Simulation summary

## β-ZrF4(100), reaction Zr* + 4 F* + SiH4(g) → Zr vacancy + ZrHF3(g) + SiH3F(g) at a top Zr atom (originally bonded to 6 F), 1.54 nm² cell
HSE06-D3(BJ)//r²SCAN+rVV10 results
remark: r2SCAN+rVV10 missed its lab check on which materials etch
overall reaction energy per atom removed: 4.16 eV

## the reaction Mo(C2H4)F5* → MoF5* + C2H4* on Mo(110)
harmonic transition-state theory on optB88-vdW//rev-vdW-DF2 results
remark: the same calculation in rev-vdW-DF2 missed its lab check on barriers
log10 of the rate constant of the forward reaction in s⁻¹ at 200 °C: 12.2
log10 of the rate constant of the forward reaction in s⁻¹ at 300 °C: 12.3
log10 of the rate constant of the forward reaction in s⁻¹ at 400 °C: 12.4
log10 k_b (s⁻¹ per site, unit coverages) at 300 °C: -0.2